Computed values

[AM05] W3VN4 in Pmm2: near-Fermi-level density of states (DOS, window half-width ≈ 0.4 eV) = 0.511 states/eV per atom
[r2SCAN] Rb5H3Cl2 in C2/m, neutral H monovacancy (V_H) (6-fold site), 30-atom supercell, referenced to the pure elements: formation energy = 0.96 eV
[PBEsol] GaZnSr (11-20) in P6_3/mmc, film 4.5 angstroms in thickness (remark: doubtful): near-Fermi-level density of states (DOS, window half-width ≈ 0.2 eV) = 0.864 states/eV per atom
[r2SCAN] Y4CNSe2 in P2/m, neutral N vacancy, 32-atom cell: average displacement of first-nearest-neighbor atoms away from the defect site = 0.138 angstrom, maximum host-atom displacement Δr_max = 0.155 angstrom